We ran N12-SX on CdTiN2 (cadmium titanium nitride) [R-3m] (same cell size and shape as CdHfN2) and found that its calculated smallest direct gap is 2.030 eV.
We ran B3LYP on Hg4SeTe4Zn [R3m] and found that its calculated smallest direct gap is 0.188 eV.
When K2Li2SeTe [P4mm] (uniaxial [110] strain of +2.4%, laterally clamped) is calculated with mBEEF, the calculated smallest direct gap is 3.264 eV.
We ran HISS+SOC on Ag2BaS2SiTe2 [C2] and found that its calculated smallest direct gap is 2.123 eV.
We ran TASK on N2SiZn [R-3m] (uniaxial [0001] strain of +1.5%, laterally clamped) and found that its calculated smallest direct gap is 4.233 eV.
When KSSeY [R3m] is calculated with revPBE0, the calculated smallest direct gap is 4.569 eV.
When Al2NP [P3m1] (at 5 GPa) is calculated with HSE06, the calculated smallest direct gap is 0.343 eV.
We ran r²SCAN0 on ordered SrSe0.8Te0.2 [I4/m] and found that its calculated smallest direct gap is 4.209 eV.